formula  symmetry  system  functional  remark  result
WMo3S2Te6  Pm  Bi substituting for Mo (site 3 of 3), 1 in 6  HSE06+D3(BJ)  -  density of states within about 0.4 eV of the Fermi level 0.213 states/eV per atom
tetragonal Au2AgAl  P4/mmm, #123  neutral Ag_Au center, calculated in a cell of 32 atoms  SCAN+rVV10  -  density of states within about 0.4 eV of the Fermi level 0.274 states/eV per atom
tetragonal Mn6ZnGeN2  P4/mmm, #123  -  LDA  -  density of states within about 0.4 eV of the Fermi level 1.270 states/eV per atom; spin polarisation near the Fermi level -9.07 %; largest spin moment on one atom 2.128 μB
trigonal SrCoSeO6  P312, #149  neutral V_O center, calculated in a cell of 27 atoms  r2SCAN  -  density of states within about 0.4 eV of the Fermi level 0.228 states/eV per atom; spin polarisation near the Fermi level -33.57 %; net spin moment of the cell 2.998 μB; largest spin moment on one atom 1.623 μB
trigonal Pt2ZnGa2  P-3m1, #164  Cu_Zn center, substituted fraction x = 1/6  WC  -  density of states within about 0.4 eV of the Fermi level 0.322 states/eV per atom
hexagonal WAl5  P6322, #182  As_Al center (site 3 of 3), x_As = 10%  TASK  -  density of states within about 0.4 eV of the Fermi level 0.252 states/eV per atom
BaNbAs  P4/nmm  neutral O interstitial, 24-atom cell  r2SCAN+D3(BJ)  -  density of states within about 0.4 eV of the Fermi level 0.389 states/eV per atom
D024 TiPd3  P63/mmc, #194  Bi_Ti center (site 2 of 2), substituted fraction x = 1/12  r2SCAN  doubtful: the average over energy may be far from the value at the Fermi level itself, and can even change the other way  density of states within about 0.4 eV of the Fermi level 0.415 states/eV per atom
Hf4Co2Ni2Si5Ge3  Cm  -  PBEsol  -  density of states within about 0.4 eV of the Fermi level 0.380 states/eV per atom; energy of mixing from Hf2CoNiSi4 and Hf2CoNiGe4 in the Pm structure 9.993 meV/atom
LaRh3Ga2  P6/mmm  neutral C interstitial, 36-atom cell  HSE06  -  density of states within about 0.4 eV of the Fermi level 0.346 states/eV per atom
Cs2TaClBr5  I4mm  -  r2SCAN  -  density of states within about 0.4 eV of the Fermi level 0.798 states/eV per atom
hexagonal Zr5Pb3Se  P63/mcm, #193  neutral Pb_i center, calculated in a cell of 36 atoms  PBEsol  -  density of states within about 0.4 eV of the Fermi level 0.508 states/eV per atom
Fe6SnSi  P4/mmm  Al substituting for Fe (8-fold site), 1 in 24  PBEsol  -  density of states within about 0.4 eV of the Fermi level 0.954 states/eV per atom; spin polarisation near the Fermi level -13.94 %; net spin moment of the cell 38.44 μB; largest spin moment on one atom 2.659 μB
cubic Fe2NiGa  F-43m, #216  neutral Ga_Fe center (next to 4 Fe and 4 Ni), calculated in a cell of 32 atoms  PBEsol  -  density of states within about 0.4 eV of the Fermi level 0.667 states/eV per atom; spin polarisation near the Fermi level -23.18 %; net spin moment of the cell 34.85 μB; largest spin moment on one atom 2.649 μB
LaIrCoSi2  I-4m2  neutral Si-on-Co antisite, 25-atom cell  HSE06  -  density of states within about 0.4 eV of the Fermi level 0.303 states/eV per atom
orthorhombic EuZn2SiGe  Cmcm, #63  -  PBEsol  -  density of states within about 0.4 eV of the Fermi level 0.739 states/eV per atom; spin polarisation near the Fermi level 61.08 %; highest zone-centre vibration of the computed cell 361.8 cm⁻¹; largest spin moment on one atom 6.782 μB; energy of mixing from EuZn2Si2 and EuZn2Ge2 in the I4/mmm structure 3.034 meV/atom